compound & symmetry & case & functional & remark & result & experimental value \\
\hline
a vacancy of Pb paired with a vacancy of O at the 180° domain wall on (100) in tetragonal PbTiO3 & - & with a and b clamped to SrTiO3, charge 0, defect at (0, 0, 0) and (-0.5, 0, -0.5) of the non-polar parent's cell, one defect per 65 Å² of wall, wall moving held flat & HSE06 on r²SCAN+rVV10 geometries & not checked against measurements; may not be converged with the cell's length & migration barrier for the domain-wall step through the defect, easier direction 0.344 eV; activation energy of the single wall step that crosses the defect, taken in the harder direction 0.792 eV; overall DW propagation barrier across the defect site (easier direction) 0.718 eV; overall DW propagation barrier across the defect site (harder direction) 1.218 eV; domain-wall motion barrier without the defect, for the same wall area 0.402 eV & - \\
tin-doped In2O3 (Ia-3) with [Sn_In] = 1.9×10²¹ cm⁻³ (6.25% of that sublattice) & - & periodic array of neutral dopants, site beside 6 O, at the undoped r2SCAN lattice, site symmetry -3, no spin-orbit coupling & TASK on r²SCAN geometries & the same calculation in HSE06 missed its lab check; another form is close in energy, and other methods may prefer it & ΔE_BM (pristine host, rigid-band model, equal electron density) 1.623 eV; m*_opt (undoped host, rigid bands, same electron concentration) 0.461 m_e; bare plasma frequency ω_p of the pristine host under rigid-band n-type doping to the same carrier density 2.39 eV & - \\
solid Zn2(C14H25N2Si)2(Me)2 (C14H25N2Si has SMILES CC(C)C(C)(C)[Si](C)(C)[N-]Cc1ccccn1) & - & molecular crystal, space group P21/c, 2 formula units per primitive cell & rev-vdW-DF2 & - & average length of the Zn–N bonds 2.114 Å; average length of the Zn–C bonds 1.993 Å; shortest non-bonded C...H distance between molecules 2.75 Å; shortest intermolecular H···H distance 2.26 Å; shortest intermolecular C···C distance 3.45 Å & - \\
tungstenite (WS2) & P63/mmc & Sb_W center & DFT-HSE06 & this method missed its lab check & highest stable defect charge state 0.00 e & - \\
gaseous Ni(CO)2(SMe2) & - & name: dicarbonyl(dimethyl sulfide)nickel & PBE0-D3(BJ)//ωB97X-D3(BJ) & not checked against measurements; the double hybrid and the other functionals disagree & vertical ionization energy 7.27 eV; AIE 6.73 eV & - \\
bare Rh(111) & - & Ge atom (bonded to 3 Rh of the surface) of reacted GeCl4 (split into Ge (on Rh) and 4 × Cl (on Rh)), coverage 1.01 per nm² & PBEsol ΔSCF on r²SCAN+rVV10 geometries & its lab check passed, but had no case like this; a 3p hole stands in for the 3d one; other products may be lower & Ge 3d5/2 XPS peak position on a Fermi-referenced binding-energy scale calibrated with one measured line 28.65 eV & - \\
lanthanum-doped wurtzite AlN (16.7% of cation sites) & - & stress-free, one quasi-random Al40La8N48 cell, single domain & DFT-PBEsol & the same calculation in r2SCAN+rVV10 missed its lab check & d33 7.2 pm/V; d31 -3.5 pm/V; d15 -8.1 pm/V; thin-film piezoelectric coefficient d33,f along c, substrate-clamped 4.65 pm/V & - \\
amorphous In-Ga-O with In:Ga = 1:1 & - & O atom (bonded to 2 In and 1 Ga at 1.83 to 2.12 Å) (the lower in coupling of 2 such), defect-free, quenched sample 4 & r²SCAN with semicore states & such values missed their lab check; a learned potential made the glass & ¹⁷O quadrupole coupling C_Q (eQV_zz/h) 3.27 MHz & - \\
amorphous In-Ga-Zn oxide (In:Ga:Zn = 3:1:1) & - & O atom (bonded to 4 In at 2.13 to 2.30 Å), defect-free, quenched sample 4 & LAK on r²SCAN geometries & such values missed their lab check; a learned potential made the glass & ¹⁷O quadrupole coupling C_Q (eQV_zz/h) 1.91 MHz & - \\
a-InGaZnO4 at a low density of 5.24 g/cm³ & - & O atom (bonded to 1 In, 2 Ga and 1 Zn; to 1 In and 2 Ga without the defect; 3.89 Å from the defect) at interstitial H (charge +1; as a hydroxyl; nearest metals Ga at 2.3 Å, Zn at 2.6 Å, Zn at 2.8 Å, Ga at 3.3 Å and In at 3.5 Å) & HSE06 on r²SCAN geometries & such values missed their lab check; a learned potential made the glass & ¹⁷O quadrupole coupling C_Q (eQV_zz/h) 4.09 MHz & - \\
Ge (Fd-3m) doped with 0.781 at.% substitutional P (3.4×10²⁰ cm⁻³) & - & periodic array of neutral dopants, at the undoped r2SCAN lattice, no spin-orbit coupling, conduction band edge taken at L & TASK on r²SCAN geometries & the same calculation in HSE06 missed its lab check & ΔE_BM (pristine host, rigid-band model, equal electron density) 0.375 eV; m*_opt (undoped host, rigid bands, same electron concentration) 0.150 m_e; bare plasma frequency ω_p of the pristine host under rigid-band n-type doping to the same carrier density 1.77 eV & - \\
TiSi2 & Fddd & (113) surface, outer planes as cut: Si/Si/Si/Ti at depths of 0.0/0.2/0.8/1.0 Å, axes: 4.8 × 8.3 × 8.5 Å & RPBE//rev-vdW-DF2 & not checked against measurements & workfunction 4.59 eV & TiSi2 (Fddd): work function 3.95 eV \\
amorphous Si3N4 with F and NH surface densities of 4.3 and 4.3 nm⁻², respectively & - & butanethiol adsorbed, 1.16 nm² cell & r²SCAN+rVV10 & not checked against measurements; one patch of a glass that a learned potential made; the slab has a lower form & E_ads of the molecule (negative = bound) -0.70 eV & - \\
cubic SiC & F-43m & coherent twin boundary with (111) as the twin plane, a rotation twin, with 2×10²⁰ free electrons per cm³ & HSE06 on r²SCAN geometries & not checked against measurements; the cell has little or no gap & fault energy per unit area 1.3 mJ/m² & - \\
Cl substituting for Ni at the Σ5 (310)[001] symmetric tilt grain boundary in fluorite NiSi2 & - & one solute atom per 0.92 nm² & DFT-PBEsol & not checked against measurements; a lower, rearranged form isn't counted; the fracture surfaces are metastable; the cut leaves faces that lie above the crystal's plain ones & free-surface minus interface segregation energy per solute atom (Rice-Wang, negative = embrittling), with the most stable site on either fracture surface -3.30 eV & - \\
amorphous In-Ga-O with In:Ga = 3:1 & - & O atom (neighbours Ga at 1.92 Å (which has 5 O), In at 2.08 Å (5 O), In at 2.11 Å (5 O)), defect-free, quenched sample 1, 1 eV broadening, energy scale calibrated to ZnO's measured peak & r²SCAN with a full core hole & such values missed their lab check; a learned potential made the glass & E_onset (O K-edge, σ = 0.25 Mb) 531.60 eV; intensity-weighted mean energy of the O K-edge absorption (528–548 eV) 538.30 eV; position of the 1st of 4 absorption peaks at the O K edge 533.0 eV; energy of the 2nd of 4 peaks in the O K-edge XANES 534.7 eV; position of the 3rd of 4 oxygen K-edge X-ray absorption peaks 538.4 eV; 4th peak energy in O K-XANES (of 4 peaks) 540.5 eV & - \\
the reaction CH3C(O)2CC(CH2)O* → CH3C(O)O* + CH2C(C)O* on Mo(111) & - & - & rev-vdW-DF2 & this method missed its lab check & barrier height from the adsorbed reactant to the transition state 0.49 eV & - \\
Ir_6 cluster on α-Al2O3(0001) hydroxylated with 15.3 bridging OH per nm² & - & lowest form found, unreacted with the surface & r²SCAN+rVV10 & this method missed its lab check & energy gain per atom on clustering of isolated adatoms (positive if clustering is favourable) 3.07 eV; E_(N−1) + E_1 − E_N (adsorbed clusters and isolated adatom) 4.51 eV; formation energy per metal atom (reference: bulk metal) 3.10 eV; per-atom atomisation energy of the adsorbed cluster into gas-phase atoms, leaving the clean slab 4.47 eV; binding energy relative to separate adsorbed clusters of 4 and 2 atoms (positive if bound) 4.55 eV; binding energy relative to separate adsorbed clusters of 3 and 3 atoms (positive if bound) 5.12 eV & - \\
hydrogen-terminated Ge(110) surface & - & reaction SiH2(g) + H* → SiH3* (insertion in a surface bond) at a surface Ge atom, 1.36 nm² cell & ωB97M-V//r²SCAN+rVV10 & not checked against measurements; a structure isn't fully relaxed & energy of reaction, from isolated reactants to product -2.76 eV & - \\
vacuum-separated HfO2 (-111) slab containing 8 cation layers and constructed from the monoclinic structure (space group P21/c) & - & with 4 × (O replaced by 2 F) on each face per 44 Å² cell & one-shot HSE06 on r²SCAN+rVV10 orbitals and geometries & not checked against measurements & surface energy γ (mean of both faces, relative to the crystal and free HF and H2O at 0 K) -0.90 J m-2; formation energy relative to bulk monoclinic P21/c and gas-phase HF and H2O at 0 K -153.2 meV per cation; reaction energy ΔE_r of the pristine film with HF, releasing H2O, per O replaced by 2 F (negative if favourable) -1.380 eV; ionisation energy minus that of the adsorbate-free film (taken from the bulk valence band edge, mean of both sides) 2.68 eV & - \\
α-cristobalite SiO2(101) slab bearing 4.9 single silanols (≡Si-OH) per square nanometer of surface & - & band of the O-C stretch of CH3 bonded to O (mixed with the skeletal bend at Si bonded to C and three O; 2 modes per cell) at the reacting site after the step O-H* + SiPh(OMe)3 → O-SiPh(OMe)2* + MeOH, 1.6 nm² cell & DFT-PBEsol & not checked against measurements; the product may have lower forms & integrated IR absorption intensity per cell, polarised along the surface normal 130 km/mol & - \\
amorphous In-Ga-Zn oxide (In:Ga:Zn = 1:1:4) & - & Zn atom (bonded to 4 O at 1.96 to 2.01 Å), defect-free, quenched sample 2 & r²SCAN with semicore states & such values missed their lab check; a learned potential made the glass; the sign means little, as η is near 1 & nuclear quadrupole coupling constant C_Q of ⁶⁷Zn -14.1 MHz & - \\
surface dissociation step Al(C2H5)F* + * → Al(C2H5)* + F* on Al/Rh-terminated RhAl(110) & - & - & RPBE//rev-vdW-DF2 & - & barrier height from the adsorbed reactant to the transition state 0.67 eV & - \\
monoclinic Ga2O3 & - & Ca_Ga center, octahedral Ga site, charge -1, no free-carrier scattering, 1e20 defects/cm³ & HSE06 (partly with r²SCAN force constants) + T-matrix and Boltzmann transport & the same calculation in r2SCAN missed its lab check on dopants that give free carriers; the longest shear waves are probably too slow & average inverse relaxation time for phonon-defect scattering at 1 THz (mass term only) 0.014 ns⁻¹ & - \\
gas-phase dissociative ionization e⁻ + HfMeCl2 → HfMeCl⁺ + Cl + 2 e⁻ & - & - & ωB97M-V//ωB97X-D3(BJ) & not checked against measurements & minimum energy thermochemically required for the reaction at 0 K 12.21 eV & - \\
amorphous TiO2 with 4.1×10¹⁴ OH/cm² & - & reaction O-H* + Hf(OtBu)4 → O-Hf(OtBu)3* + tBuOH (Hf(OtBu)4 = tetrakis(tert-butoxo)hafnium), 1.46 nm² cell, gas at 10 Pa & transition-state theory on optB88-vdW//r²SCAN+rVV10 & r2SCAN+rVV10 missed its lab check on sticking probabilities; an upper limit; crowded by its periodic images; no saddle was found; one patch of a glass that a learned potential made; the path is probably at a poor site & base-10 logarithm of the per-site net rate in s⁻¹ at 150 °C, assuming no competing reactions 2.4; base-10 logarithm of the per-site net rate in s⁻¹ at 250 °C, assuming no competing reactions 4.0; base-10 logarithm of the per-site net rate in s⁻¹ at 350 °C, assuming no competing reactions 4.0; base-10 logarithm of the per-site net rate in s⁻¹ at 450 °C, assuming no competing reactions 4.0 & - \\
hexagonal NbS & P-6m2 & - & DFT-r2SCAN & not checked against measurements & Fermi surface area (both spin channels included) 37.1 Å⁻²; mean Fermi velocity v_F 6.23 ×10⁵ m/s; N(E_F) 0.636 states/(eV atom) & - \\
the reaction Ru(C6H6)(chd)* → Ru(cyclo[CCHCHCHCHCH])(chd)* + H* on Ru(0001) precovered with 1.3 C6H6 per nm² & - & 1.59 nm² cell, chd: 1,3-cyclohexadiene & r²SCAN+rVV10//rev-vdW-DF2 & the same calculation in rev-vdW-DF2 missed its lab check on clean surfaces' barriers; the barrier may be too high, as the path starts above the reactants' lowest state; any barrier to entering the layer is left out & energy of the activated complex relative to the reactant in the gas phase -0.88 eV & - \\
a (001) superlattice of rutile TiO2 and SiO2 & - & 1 and 1 cation planes in turn, stress-free, space group Cmmm, the ideal rutile cell's axes a ≤ b & DFT (LDA) & the same calculation in PBEsol on the r2SCAN+rVV10 structure missed its lab check & clamped-ion permittivity ε_∞,a 5.25; relative permittivity at optical frequencies for E ∥ b 5.25; optical permittivity ε_∞ along c 6.56 & - \\
Σ3 (111)[1-10] symmetric tilt CSL boundary in CsCl-type NiAl with Ni substituted by Zr & - & one solute atom per 0.57 nm² & DFT-r2SCAN & not checked against measurements & free-surface minus interface segregation energy per solute atom (Rice-Wang, negative = embrittling), with the most stable site on either fracture surface -1.38 eV; ΔW_sep (solute at its lowest-energy fracture-surface site) -0.39 J m-2; free-surface segregation energy ΔE_seg^FS in NiAl, relative to the solute on a substitutional bulk site, for the most stable site on either fracture surface (negative = segregation favored) -2.33 eV & - \\
the aqueous oxidation of the Si-Si bond of Si(OH)3-SiH3 (a cluster model of silicon) by peracetic acid with HF & - & 3 further explicit waters, etchant at 1 mol/L, its parts already together, multistep oxidation & ωB97M-V/C-PCM//B3LYP-D4 & this method missed its lab check; the change with temperature is unreliable & log₁₀(k_TST/s⁻¹) per bond (80 °C, [preassociated etchant] = 1 M) -1.6 & - \\
hexagonal WC & P-6m2 & random distribution of N on the C sublattice, 2.9 per 100 lattice sites, or 6% of the C sites, atoms at rest, averaged over directions & PBEsol + Kubo-Greenwood & not checked against measurements; the extrapolation to zero broadening is over 20% unsure; the cells have too few levels near the Fermi level for a sure extrapolation; may be somewhat high, as the method gives the perfect crystal a resistivity too & ρ_0 5.6 micro-ohm cm; specific residual resistivity of the defects ρ_0/c 1.9 μΩ cm per % of sites & - \\